DFT results

* MnZn2WO6 (space group P1), spins 120° spiral: PBEsol+U highest spin moment of any atom 4.046 μB, energy relative to the solution from a ferromagnetic initial guess -9.540 meV per Mn atom
* Cr2Co3Ir3 (space group Fmmm), +1.5% uniaxial strain along [100]: SOGGA (remark: doubtful) density of states within about 0.2 eV of the Fermi energy 1.001 states/eV per atom, spin polarisation near the Fermi level 27.84 %, highest spin moment of any atom 1.608 μB
* hexagonal Ti₅Ge₃Se (space group P6₃/mcm): N12 heat of formation -0.87 eV/atom
* monoclinic Mg₃CdZn₂Te₆ (space group Cm): DFT (PBEsol) harmonic mean of the directional hole effective masses 0.336 mₑ